Calculated properties

C (Fd-3m), S on C's site next to interstitial C, charge +1, spin 1/2, about C1 symmetry, nucleus: S with 5 C at 1.65 to 1.78 Å, part of the defect, 2.79 Å from the atom with the most spin | DD-PBE0 on HSE06 geometries (remark: the isotropic part lacks core polarization) | isotropic component of the sulfur-33 hyperfine interaction: -1.44 MHz | uniaxial hyperfine constant (A∥ − a)/2 of sulfur-33: 0.83 MHz
alpha-quartz silicon(IV) oxide (P3_221), (S_O + V_O) complex, charge +1, spin 1/2, about C1 symmetry, nucleus: S with 2 Si at 2.10 Å, part of the defect, 2.1 Å from the atom with the most spin | HSE06 (remark: this charge is never the stable one; the isotropic part lacks core polarization) | isotropic component of the sulfur-33 hyperfine interaction: 62.3 MHz | uniaxial hyperfine constant (A∥ − a)/2 of sulfur-33: 10.8 MHz